Computed values

Within ωB97M-V/SMD//B3LYP-D4, the first transition state in the aqueous oxidation of the Si-B bond of SiH2(OH)-BH3⁻ (a cluster model of boron-doped silicon) by H2SO5 (3 further explicit waters, etchant at 1 mol/L, its parts already together, multistep oxidation; at this point: H transfer) is found to have a Si-B Wiberg bond order (bond to the leaving group) of 1, an intrinsic atomic orbital charge on the central Si of 0.97 e and an intrinsic atomic orbital charge on the leaving B of -0.58 e.